When tetragonal Fe4Ir2AlSi in P-4m2 is calculated with r2SCAN + spin-orbit coupling, the magnetic anisotropy energy density is 0.013 MJ/m³ and the MCA energy is 0.0021 meV per magnetic atom.
We ran r2SCAN + spin-orbit coupling on tetragonal MgCoSn in P4/nmm and found that its magnetic anisotropy energy density is 0.46 MJ/m³ and its MCA energy is 0.16 meV per magnetic atom.
We ran r2SCAN + spin-orbit coupling on VRh4Zn2Sn in P4/mmm and found that its magnetic anisotropy energy density is -0.52 MJ/m³ and its MCA energy is -0.37 meV per magnetic atom.
When Co2Pt in Pnma is calculated with r2SCAN + spin-orbit coupling, the magnetic anisotropy energy density is 0.22 MJ/m³, the MCA energy is 0.026 meV per magnetic atom, the μ₀H_K is 0.43 T, the dimensionless magnetic hardness (κ) is 0.40 and the upper limit of the energy product is 304 kJ/m³.
We ran r2SCAN + spin-orbit coupling on monoclinic KCuVCl6 in C2 and found that its magnetic anisotropy energy density is 0.016 MJ/m³ and its MCA energy is 0.012 meV per magnetic atom.
We ran r2SCAN + spin-orbit coupling on LaYCo2Si2 in P4mm and found that its magnetic anisotropy energy density is 0.19 MJ/m³ and its MCA energy is 0.065 meV per magnetic atom.
We ran r2SCAN + spin-orbit coupling on tetragonal YCo9Si2 in I4_1/amd and found that its magnetic anisotropy energy density is 0.28 MJ/m³, its MCA energy is 0.029 meV per magnetic atom, its μ₀H_K is 0.70 T, its dimensionless magnetic hardness (κ) is 0.59 and its upper limit of the energy product is 206 kJ/m³.
When tetragonal Co4PdPt5 in P4/mmm is calculated with r2SCAN + spin-orbit coupling, the magnetic anisotropy energy density is 5.11 MJ/m³, the MCA energy is 1.1 meV per magnetic atom, the μ₀H_K is 14 T, the dimensionless magnetic hardness (κ) is 2.86 and the upper limit of the energy product is 157 kJ/m³.
We ran r2SCAN + spin-orbit coupling on tetragonal MnNi15Sn4 in P4/mmm and found that its magnetic anisotropy energy density is 0.0054 MJ/m³ and its MCA energy is 0.0014 meV per magnetic atom.
We ran r2SCAN + spin-orbit coupling on tetragonal Ni9AlSi2 in P4/mmm and found that its magnetic anisotropy energy density is 0.0014 MJ/m³ and its MCA energy is 0.0002 meV per magnetic atom.
When orthorhombic V6PtAl5 in Immm is calculated with r2SCAN + spin-orbit coupling, the magnetic anisotropy energy density is 1.00 MJ/m³ and the MCA energy is 0.18 meV per magnetic atom.
When tetragonal TiFe3Rh4 in P4/mmm is calculated with r2SCAN + spin-orbit coupling, the magnetic anisotropy energy density is -0.51 MJ/m³ and the MCA energy is -0.12 meV per magnetic atom.
When orthorhombic Mn3CoRh2As3 in Amm2 is calculated with r2SCAN + spin-orbit coupling, the magnetic anisotropy energy density is 1.04 MJ/m³, the MCA energy is 0.21 meV per magnetic atom, the μ₀H_K is 2.8 T, the dimensionless magnetic hardness (κ) is 1.23 and the upper limit of the energy product is 172 kJ/m³.
When rhombohedral TaCo3 in R-3m is calculated with r2SCAN + spin-orbit coupling, the magnetic anisotropy energy density is 0.64 MJ/m³, the MCA energy is 0.063 meV per magnetic atom, the μ₀H_K is 3.5 T, the dimensionless magnetic hardness (κ) is 1.97 and the upper limit of the energy product is 41 kJ/m³.
We ran r2SCAN + spin-orbit coupling on triclinic Zn2Mn(PO4)2 in P-1 and found that its magnetic anisotropy energy density is 0.0069 MJ/m³ and its MCA energy is 0.0064 meV per magnetic atom.
When monoclinic MgFeF5 in P2_1/c is calculated with r2SCAN + spin-orbit coupling, the magnetic anisotropy energy density is 0.0031 MJ/m³ and the MCA energy is 0.0016 meV per magnetic atom.